Q: What does PET-OMAD-S (machine-learned potential) give for tetragonal Hf2PdAu3 (P4mm)?
A: The GH is 53.72 GPa, the Hill-averaged Young's modulus is 145.4 GPa, the elastic stiffness constant C11 is 193.0 GPa, the elastic stiffness constant C12 is 168.8 GPa, the elastic stiffness constant C13 is 116.9 GPa and the elastic stiffness constant C33 is 304.1 GPa.

Q: What does MACE-MPA-0 (machine-learned potential) give for Sr2Ta2O7 (C2/m)?
A: The GH is 21.70 GPa, the Hill-averaged Young's modulus is 59.36 GPa, the highest Gamma-point phonon wavenumber of the calculated cell is 804.9 1/cm, the Poisson's ratio (Voigt–Reuss–Hill average) is 0.368, the longitudinal acoustic velocity (polycrystalline average) is 4.406 km/s and the transverse wave speed cT in a polycrystalline solid is 2.015 km/s.

Q: What does PET-OMAD-S (machine-learned potential) give for tetragonal TiAg2In (P4mm)?
A: The GH is 37.61 GPa, the Hill-averaged Young's modulus is 100.7 GPa, the elastic stiffness constant C11 is 145.5 GPa, the elastic stiffness constant C12 is 75.58 GPa, the elastic stiffness constant C13 is 91.17 GPa and the elastic stiffness constant C33 is 128.4 GPa.

Task: estimate the PET-OMat-S (machine-learned potential) result for trigonal In5GaP5As (P3m1).
Answer: GH 31.25 GPa, Hill-averaged Young's modulus 79.49 GPa, elastic stiffness constant C11 104.4 GPa, elastic stiffness constant C12 37.05 GPa, elastic stiffness constant C13 30.48 GPa and elastic stiffness constant C33 117.9 GPa

Task: estimate the PET-OMat-S (machine-learned potential) result for Ti2TaNbC4 (P2/m).
Answer: GH 177.1 GPa, Hill-averaged Young's modulus 436.0 GPa, Poisson's ratio (Voigt–Reuss–Hill average) 0.231, longitudinal acoustic velocity (polycrystalline average) 7.936 km/s, transverse wave speed cT in a polycrystalline solid 4.692 km/s and elastic Debye temperature θD 700.6 K

Q: What does Stillinger-Weber (force field) give for tetragonal Cd4HgSeTe4 (I-4m2)?
A: The GH is 20.22 GPa, the Hill-averaged Young's modulus is 52.68 GPa, the elastic stiffness constant C11 is 73.47 GPa, the elastic stiffness constant C12 is 25.83 GPa, the elastic stiffness constant C13 is 34.08 GPa and the elastic stiffness constant C33 is 65.81 GPa.

Task: estimate the GGA-PBEsol result for rhombohedral FrOsF6 (R-3m).
Answer: GH 5.11 GPa, Hill-averaged Young's modulus 13.47 GPa, elastic stiffness constant C11 22.87 GPa, elastic stiffness constant C12 9.37 GPa, elastic stiffness constant C13 5.38 GPa and elastic stiffness constant C33 24.89 GPa

Task: estimate the PET-OMat-S (machine-learned potential) result for orthorhombic Ir2RhAl3 (Cmmm).
Answer: GH 99.20 GPa, Hill-averaged Young's modulus 257.9 GPa, Poisson's ratio (Voigt–Reuss–Hill average) 0.300, longitudinal acoustic velocity (polycrystalline average) 5.485 km/s, transverse wave speed cT in a polycrystalline solid 2.933 km/s and elastic Debye temperature θD 408.2 K

Task: estimate the PET-MAD-S 1.6 (machine-learned potential) result for monoclinic CsKScBiTe4 (P2/m).
Answer: GH 17.24 GPa, Hill-averaged Young's modulus 43.25 GPa, highest Gamma-point phonon wavenumber of the calculated cell 198.9 1/cm, mixing energy relative to K2ScBiTe4 and Cs2ScBiTe4 in the P2/m structure 0.553 meV per atom, Poisson's ratio (Voigt–Reuss–Hill average) 0.255 and longitudinal acoustic velocity (polycrystalline average) 3.150 km/s

Task: estimate the PET-OMAD-S+D3(BJ) (machine-learned potential) result for orthorhombic Ga2Al4P3As3 (Pmm2).
Answer: GH 39.24 GPa, Hill-averaged Young's modulus 100.9 GPa, Poisson's ratio (Voigt–Reuss–Hill average) 0.286, empirically estimated Vickers hardness 5.925 GPa, longitudinal acoustic velocity (polycrystalline average) 5.929 km/s and transverse wave speed cT in a polycrystalline solid 3.244 km/s

Q: What does GGA-PBEsol give for tetragonal Rb2HgSnTe4 (I-42m)?
A: The GH is 8.16 GPa, the Hill-averaged Young's modulus is 21.18 GPa, the elastic stiffness constant C11 is 29.81 GPa, the elastic stiffness constant C12 is 11.66 GPa and the elastic stiffness constant C13 is 8.38 GPa.

Task: estimate the PET-OMat-S (machine-learned potential) result for rhombohedral Li2MgHgN2 (R3m).
Answer: GH 48.40 GPa, Hill-averaged Young's modulus 121.7 GPa, elastic stiffness constant C11 143.1 GPa, elastic stiffness constant C12 38.26 GPa, elastic stiffness constant C13 68.30 GPa and elastic stiffness constant C33 117.1 GPa

Q: What does PET-OMAD-S (machine-learned potential) give for orthorhombic ordered Sn0.5Si0.5O2 (Cmmm)?
A: The GH is 127.6 GPa, the Hill-averaged Young's modulus is 324.9 GPa, the Poisson's ratio (Voigt–Reuss–Hill average) is 0.273, the longitudinal acoustic velocity (polycrystalline average) is 8.340 km/s, the transverse wave speed cT in a polycrystalline solid is 4.662 km/s and the elastic Debye temperature θD is 718.8 K.

Task: estimate the SevenNet-l3i5 (machine-learned potential) result for rhombohedral Pd3O8 (R-3).
Answer: GH 20.44 GPa, Hill-averaged Young's modulus 57.10 GPa, elastic stiffness constant C11 198.7 GPa, elastic stiffness constant C12 121.3 GPa, elastic stiffness constant C13 47.61 GPa and elastic stiffness constant C33 96.18 GPa

Q: What does GGA-PBEsol give for orthorhombic MgHg2Se2Te (Imm2)?
A: The GH is 13.51 GPa, the Hill-averaged Young's modulus is 36.90 GPa, the Poisson's ratio (Voigt–Reuss–Hill average) is 0.366, the longitudinal acoustic velocity (polycrystalline average) is 3.120 km/s, the transverse wave speed cT in a polycrystalline solid is 1.436 km/s and the elastic Debye temperature θD is 155.0 K.

Task: estimate the r²SCAN result for rhombohedral B2AsSb (R3m).
Answer: GH 106.3 GPa, Hill-averaged Young's modulus 245.5 GPa, elastic stiffness constant C11 266.6 GPa, elastic stiffness constant C12 47.60 GPa and elastic stiffness constant C13 36.17 GPa